First-principles data

| crystal | space group | system | method | remark | result |
|---|---|---|---|---|---|
| SrClBr | P4/nmm | neutral Br interstitial, 24-atom cell | vdW-DF2 | - | total spin magnetic moment of the cell 1 Bohr magnetons; maximum local spin moment 0.380 Bohr magnetons |
| Mg5Rh6Te | Cmmm | (010) surface, 19.7 Å film | BEEF-vdW | doubtful: it includes the strain energy of another functional's geometry | surface formation energy 1.62 J/m2 |